Simulation summary

BaSrSnTiO6 (F-43m)
functional: DFT (PBE)
formation enthalpy: -2.62 eV per atom

Sb₂SSeI₂ (No. 26)
functional: PBE+D3(BJ)
formation enthalpy: -0.51 eV per atom

yttrium monoaluminate (No. 62)
functional: MACE-MPA-0 (machine-learned potential)
formation enthalpy: -3.46 eV per atom
experimental value: formation enthalpy = -1813.4 kJ/mol (perovskite, 298 K)

SnSb₂S₂Te₂ (No. 166)
functional: LAK
remark: doubtful: it includes the strain energy of another functional's geometry
formation enthalpy: 0.00 eV per atom

Cr₂Ti₃ZrN₆ (No. 10)
functional: DFT (PBEsol)
formation enthalpy: -1.45 eV per atom

Al₂AsSb (No. 160)
functional: DFT (PBEsol)
remark: doubtful: it includes the strain energy of another functional's geometry
formation enthalpy: -0.23 eV per atom

SnNiLa₂O₆ (No. 14)
functional: DFT (PBE)
formation enthalpy: -2.34 eV per atom

BiSbGa₂Te₆ (No. 6), atomically thin sheet, 1 layer
functional: PBE+D3(BJ)
formation enthalpy: -0.10 eV per atom

ReMo₂WS₈ (No. 6)
functional: DFT (PBEsol)
remark: doubtful: it includes the strain energy of another functional's geometry
formation enthalpy: -0.84 eV per atom

ScIn2Cu3O6 (C2/m)
functional: MACE-MPA-0 (machine-learned potential)
formation enthalpy: -1.67 eV per atom

SnCdNa₂Se₄ (No. 12)
functional: DFT (PBEsol)
formation enthalpy: -0.70 eV per atom

δ-gallium monoselenide (No. 186)
functional: rev-vdW-DF2
formation enthalpy: -0.56 eV per atom
experimental value: GaSe (phase not stated): formation enthalpy = -35 kcal/mol (298 K, combustion calorimetry)

ZrHf₃Pb₄S₁₂ (No. 6)
functional: r2SCAN meta-GGA
remark: doubtful: it includes the strain energy of another functional's geometry
formation enthalpy: -1.36 eV per atom

MoSeTe (No. 186)
functional: r²SCAN+rVV10
formation enthalpy: -0.50 eV per atom

AlScB₁₀N₁₂ (No. 44)
functional: PBE+D3(BJ)
formation enthalpy: -1.03 eV per atom

Al₂In₃P₄Sb (No. 8)
functional: PET-OMat-S+D3(BJ) (machine-learned potential)
formation enthalpy: -0.25 eV per atom